First-principles data

r2SCAN+rVV10 predicts that a coherently strained Ta film on bare cubic TaN(100) (1 atomic layer) (remark: depends on the slab's thickness, as the crystal is unstable; includes a change of the substrate itself; a soft, vacancy-free slab, unlike the real crystal) has an atoms-in-molecules (AIM) charge per atom of the first layer of 0.30 e.